Calculations on tetragonal intermetallic YPdGa2Al4 (space group P4/mmm, #123) with r²SCAN yield a Ga–Ga nearest-neighbor distance of 2.39 Å, a minimum Pd–Al interatomic distance of 2.53 Å and a minimum Y–Ga interatomic distance of 3.18 Å. With r²SCAN, we obtain for orthorhombic thulium platinum germanide (TmPtGe) (space group Pnma, #62) a minimum Pt–Ge interatomic distance of 2.52 Å and a minimum Tm–Pt interatomic distance of 2.96 Å. Calculations on rhombohedral U4PS3 (space group R-3m, #166) with r²SCAN yield a minimum U–P interatomic distance of 2.80 Å and a minimum U–S interatomic distance of 2.80 Å. Calculations on monoclinic intermetallic Fe3Pd4Cu2 (space group C2/m, #12) with r²SCAN yield a Cu–Cu nearest-neighbor distance of 2.51 Å, a minimum Pd–Cu interatomic distance of 2.59 Å and a minimum Fe–Pd interatomic distance of 2.60 Å. With r²SCAN, we obtain for orthorhombic calcium nickel arsenide (CaNi5As2) (space group Immm, #71) a minimum Ni–As interatomic distance of 2.27 Å and a minimum Ca–As interatomic distance of 2.92 Å. Calculations on rhombohedral intermetallic V3Mo3Al2 (space group R32, #155) with r²SCAN yield a minimum V–Mo interatomic distance of 2.43 Å and a minimum V–Al interatomic distance of 2.71 Å. With r²SCAN, we obtain for monoclinic intermetallic AuZn2Sn (space group Cm, #8) a minimum Au–Zn interatomic distance of 2.63 Å and a minimum Zn–Sn interatomic distance of 2.77 Å. Calculations on monoclinic strontium nickel rhenium oxide (SrNiReO6) (space group C2, #5) with r2SCAN+U yield a minimum Re–O interatomic distance of 1.81 Å, a minimum Ni–O interatomic distance of 1.85 Å and a minimum Sr–O interatomic distance of 2.50 Å. With r²SCAN, we obtain for monoclinic intermetallic NiRh2Pt6 (space group C2/m, #12) a minimum Ni–Pt interatomic distance of 2.64 Å and a minimum Rh–Pt interatomic distance of 2.67 Å. Calculations on trigonal MgHfTeO6 (space group P-31c, #163) with r²SCAN yield a minimum Te–O interatomic distance of 1.93 Å, a minimum Hf–O interatomic distance of 2.09 Å and a minimum Mg–O interatomic distance of 2.19 Å. With r²SCAN, we obtain for tetragonal intermetallic Sc5Zn2Bi (space group I4/mcm, #140) a minimum Sc–Zn interatomic distance of 2.81 Å and a minimum Sc–Bi interatomic distance of 3.04 Å. With r2SCAN+rVV10, we obtain for monoclinic C4H7N5O2 (space group P21/c, #14) a minimum H–N interatomic distance of 1.01 Å, a minimum C–H interatomic distance of 1.09 Å, a minimum C–N interatomic distance of 1.31 Å and a minimum C–O interatomic distance of 1.33 Å. Calculations on tetragonal neptunium osmium silicide (NpOs2Si2) (space group I4/mmm, #139) with r²SCAN yield a minimum Os–Si interatomic distance of 2.39 Å and a minimum Np–Os interatomic distance of 3.20 Å. Calculations on CsRbAuP (space group P21/m) with r2SCAN+rVV10 yield a minimum Au–P interatomic distance of 2.40 Å, a minimum Rb–P interatomic distance of 3.47 Å and a minimum Cs–Rb interatomic distance of 3.60 Å. With r²SCAN, we obtain for monoclinic Li3Tb2SbS6 (space group C2/m, #12) a minimum Li–S interatomic distance of 2.66 Å, a minimum Sb–S interatomic distance of 2.74 Å and a minimum Tb–S interatomic distance of 2.74 Å. With r²SCAN, we obtain for SrNi5P2 (space group Immm) a minimum Ni–P interatomic distance of 2.17 Å and a minimum Sr–P interatomic distance of 3.03 Å.